DFT results

Calculations on the Cl-N pair (Cl off-centre on a vacant Ru site and interstitial N) in Ru (P63/mmc) (96-site supercell, 2.50 Å apart, sharing no host neighbours, Cl beside 3 Ru, N beside 5 Ru) with PBEsol on rescaled r2SCAN geometries (remark: not checked against measurements; may include binding to the vacancy beside Cl; the interaction reaches far, so further shells and periodic images may matter) yield a binding energy (positive if they attract) of 1.040 eV.
Calculations on the Ru_Mo-H_i pair in molybdenum (Im-3m, no. 229) (108-site supercell, 2.85 Å apart, sharing 2 host neighbours, H beside 4 Mo) with RPBE on rescaled r2SCAN geometries (remark: not checked against measurements) yield a binding energy (positive if they attract) of 0.009 eV.
With DFT (r2SCAN), we obtain for the C-N pair (interstitial C and interstitial N) in RuAl (Pm-3m) (CsCl type structure, 108-site supercell, 2.38 Å apart, sharing 1 host neighbour, C beside 2 Al and 4 Ru, N beside 2 Al and 2 Ru) (remark: not checked against measurements) a binding energy (positive if they attract) of -0.884 eV.